Computed values

beta-Si<sub>3</sub>N<sub>4</sub> (P6<sub>3</sub>/m), hafnium–phosphorus defect pair (Hf<sub>Si</sub>–P<sub>Si</sub>), charge -3, atom: P with 2 N at 1.83 to 1.84 Å, part of the defect by r2SCAN ΔSCF (remark: such values missed their lab check, which had only other elements) -> P 2p binding energy minus that of phosphorus substituting for silicon in charge state +1 -6.22 eV, initial-state contribution to the P 2p core-level shift relative to substitutional P on the Si site in charge state +1 -5.81 eV, core-hole screening contribution to the P 2p binding-energy shift with respect to substitutional P_Si with charge +1 -0.41 eV
zincblende GaP, vacancy–hydrogen defect pair (Vac<sub>P</sub>–H<sub>i</sub>), charge 0, atom: P with 4 Ga at 2.37 to 2.41 Å, 3.7 Å from the defect by PBEsol ΔSCF on r2SCAN geometries (remark: such values missed their lab check, which had only other elements; one k-point can split like atoms by about 0.3 eV) -> P 2p BE shift vs. pristine crystal 0.09 eV